Cu2CdTiSe4 (copper cadmium titanium selenide) (space group #38) by r²SCANh (remark: doubtful: it includes the strain energy of another functional's geometry) => energy relative to the I-42m order 76.28 meV/atom
LiNaAl2Se4 (space group Amm2) by DFT (LDA) (remark: doubtful: it includes the strain energy of another functional's geometry) => energy relative to the I-42m order 7.404 meV/atom
In4Sb2SeSn (space group #39) by WC (remark: doubtful: it includes the strain energy of another functional's geometry) => energy relative to the I-42m order 14.62 meV/atom
MgAgZn2Se4 (magnesium silver zinc selenide) (space group #1) by optPBE-vdW (remark: doubtful: it includes the strain energy of another functional's geometry) => energy relative to the I-42m order -7.350 meV/atom